Within r2SCAN+rVV10+SOC, ZrPt2S2Te4 in P3m1, #156 (+2.25% biaxial strain in the (0001) plane) is found to have a DOS near EF (about ±0.2 eV) of 0.438 states/eV per atom, a strain energy of 9.798 meV/atom and a direction-averaged in-plane stress σip (positive for tension) of 2.867 GPa.
ZrAuCl6 in P-1, #2 (-1% biaxial strain in the (010) plane) was studied in r2SCAN+D3(BJ)-ATM, where its DOS near EF (about ±0.2 eV) equals 0.569 states/eV per atom, its strain energy equals 1.151 meV/atom and its direction-averaged in-plane stress σip (positive for tension) equals -0.734 GPa.
delafossite PdCoO2 in R-3m, #166 (+1.2% biaxial strain in the (0001) plane) was studied in r2SCAN+SOC, where its DOS near EF (about ±0.2 eV) equals 0.126 states/eV per atom, its strain energy equals 3.697 meV/atom and its direction-averaged in-plane stress σip (positive for tension) equals 4.718 GPa.
Pd3Ir3GeSi2 in P-6, #174 (on the lattice of Pd3Ni3GeSi2) was studied in LAK, where its DOS near EF (about ±0.2 eV) equals 0.578 states/eV per atom.
Within HSE03, CsCl-type CoAl (+2% biaxial strain in the (111) plane) is found to have a DOS near EF (about ±0.2 eV) of 0.237 states/eV per atom, an average band velocity magnitude at EF of 3.301 10⁵ m/s, a strain energy of 12.69 meV/atom and a direction-averaged in-plane stress σip (positive for tension) of 8.806 GPa.
Within r²SCAN, Ti2PdAgAl2 in P-6m2, #187 is found to have a DOS near EF (about ±0.2 eV) of 0.784 states/eV per atom, an intraband plasma frequency ωp (isotropic average) of 4.299 eV, an intraband plasma energy for polarisation parallel to the basal plane of 2.547 eV, an intraband plasma energy for polarisation parallel to the c axis of 6.516 eV, an orientation-averaged ρλ product of 10.53 10⁻¹⁶ Ω m² and an in-plane ρ0 × λ (⊥ c) of 28.05 10⁻¹⁶ Ω m².
CaLaPd2As2 in P-3m1, #164 (+3.6% uniaxial strain along [11-20], other dimensions held) was studied in OFR2, where its DOS near EF (about ±0.2 eV) equals 0.354 states/eV per atom.
Hf2PbN in P63/mmc, #194 was studied in PBEsol, where its DOS near EF (about ±0.2 eV) equals 0.402 states/eV per atom, its Hill shear modulus equals 68.42 GPa, its VRH Young's modulus equals 178.1 GPa, its elastic modulus C11 equals 237.3 GPa, its elastic modulus C12 equals 95.71 GPa and its elastic modulus C13 equals 112.5 GPa.
YCdCu in I4mm, #107 (on the lattice of YAgCu) was studied in HSE12s, where its DOS near EF (about ±0.2 eV) equals 0.452 states/eV per atom and its average band velocity magnitude at EF equals 4.696 10⁵ m/s.
Within r2SCAN+SOC, HgPb2Sn2Te5 in Imm2, #44 is found to have a DOS near EF (about ±0.2 eV) of 0.264 states/eV per atom.
Pd4Zn2CdSn in P4/mmm was studied in GAM, where its DOS near EF (about ±0.2 eV) equals 0.399 states/eV per atom.
InZrTe in P4/nmm, #129 was studied in AM05, where its DOS near EF (about ±0.2 eV) equals 0.554 states/eV per atom.
NiB in Cmcm, #63 (+4.5% shear strain between [100] and [010]) was studied in rSCAN, where its DOS near EF (about ±0.2 eV) equals 0.275 states/eV per atom and its average band velocity magnitude at EF equals 4.826 10⁵ m/s.
Within TM, VSeCl in C2/m, #12 is found to have a DOS near EF (about ±0.2 eV) of 0.791 states/eV per atom, a spin polarization ratio near the Fermi energy of 11.61 % and a maximum local spin moment of 1.454 Bohr magnetons.
Within HSE12, Mg2Pd3Sn in P-3m1, #164 is found to have a DOS near EF (about ±0.2 eV) of 0.285 states/eV per atom.
MgZnAl in Imma was studied in AM05, where its DOS near EF (about ±0.2 eV) equals 0.378 states/eV per atom.
Within OFR2, HfSnSe2Te2 in P-3m1, #164 (-3.6% uniaxial strain along [0001]) is found to have a DOS near EF (about ±0.2 eV) of 0.153 states/eV per atom.
Within LDA, Ta5Ru in C2/m, #12 (+3% uniaxial strain along [010]) is found to have a DOS near EF (about ±0.2 eV) of 0.686 states/eV per atom.
HfPt2Se4Te2 in P-3m1, #164 (on the lattice of TiPt2Se4Te2) was studied in r²SCAN (remark: doubtful), where its DOS near EF (about ±0.2 eV) equals 0.257 states/eV per atom.
MgYAu2Zn2 in P-3m1, #164 was studied in r²SCAN, where its DOS near EF (about ±0.2 eV) equals 0.408 states/eV per atom, its intraband plasma frequency ωp (isotropic average) equals 6.085 eV, its intraband plasma energy for polarisation parallel to the basal plane equals 6.202 eV, its intraband plasma energy for polarisation parallel to the c axis equals 5.843 eV, its orientation-averaged ρλ product equals 11.17 10⁻¹⁶ Ω m² and its in-plane ρ0 × λ (⊥ c) equals 10.63 10⁻¹⁶ Ω m².
HfAu2 in P6/mmm, #191 was studied in HSE06, where its DOS near EF (about ±0.2 eV) equals 0.378 states/eV per atom and its average band velocity magnitude at EF equals 7.607 10⁵ m/s.
Within r²SCAN, Ca2HfZrSbP3 in Pm, #6 (+0.5% biaxial strain in the (001) plane) is found to have a DOS near EF (about ±0.2 eV) of 0.136 states/eV per atom, a strain energy of 0.505 meV/atom and a direction-averaged in-plane stress σip (positive for tension) of 0.698 GPa.
Ag3Al5 in P-6m2, #187 was studied in LDA (remark: doubtful), where its DOS near EF (about ±0.2 eV) equals 0.333 states/eV per atom.
Within PBEsol, Ti2Cd in I4/mmm (on the lattice of Ti2Zn) is found to have a DOS near EF (about ±0.2 eV) of 0.974 states/eV per atom and an average band velocity magnitude at EF of 2.667 10⁵ m/s.